{"formula": "tetragonal CuBSeS", "sg": "P-4, #81", "case": "2/2 superlattice", "xc": "r²SCAN", "calculated band-gap energy [eV]": 1.84}
{"formula": "monoclinic lanthanum tantalate", "sg": "P2/c, #13", "xc": "HSE06", "calculated band-gap energy [eV]": 5.48}
{"formula": "Ta6FeRu", "sg": "Amm2", "case": "1 + 1 superlattice", "xc": "HSE06", "calculated band-gap energy [eV]": 0.00}
{"formula": "trigonal Sn2Zn2TeSSe2", "sg": "P3m1, #156", "case": "1/1 superlattice", "xc": "M06-HF", "remark": "doubtful", "calculated band-gap energy [eV]": 4.43}
{"formula": "orthorhombic RhSn2", "sg": "Cmce, #64", "xc": "PBEsol", "calculated band-gap energy [eV]": 0.00, "observed": "RhSn2 (C16, I4/mcm): band gap = 0 eV (a metal, no gap)"}
{"formula": "YLuNi4Sb2", "sg": "P-3m1", "case": "2 + 2 superlattice", "xc": "PBEsol", "calculated band-gap energy [eV]": 0.00}
{"formula": "cubic aluminum monotelluride", "sg": "Fm-3m, #225", "xc": "HSE06", "calculated band-gap energy [eV]": 0.00}
{"formula": "monoclinic Ge2SeTe", "sg": "Pm, #6", "xc": "LDA (VWN)", "calculated band-gap energy [eV]": 0.00}